Calculated properties

Calculations on CrWTa5C5 (#65) with r²SCAN yield a calculated density of 14.17 g/cc, a decomposition energy ΔE$_d$ (compound minus competing phases) of 26 meV per atom, a crystal binding energy relative to isolated atoms of 7.99 eV atom⁻¹ and a density of states at the Fermi level of 0.35 per eV per atom.